Crystal, Space group, Theory, Remark, Result
"Fm-3m Rh2P(100) contact to R-3m Ba3Nb2O8(01-12), coincidence cell 2", -, r2SCAN+rVV10 with HSE06 band edges, this method failed a lab check: a barrier's change between two metals on one substrate, electron Schottky barrier 2.47 eV; hole Schottky barrier 3.72 eV
Cmcm CsCuO(100) on top of Fm-3m SrO(100), -, r2SCAN+rVV10 with HSE06 band edges, -, VBO (film relative to the substrate) 0.927 eV; CBO (film relative to the substrate) -1.66 eV
HfSSe/HfSe2 bilayer, -, r2SCAN+rVV10 with HSE06 band edges, -, CBO (top layer relative to the bottom layer) -0.0419 eV
TbCr2Si2C, P4/mmm, DFT-r2SCAN, 4f moments left out, net magnetization 0.0 Bohr magnetons per atom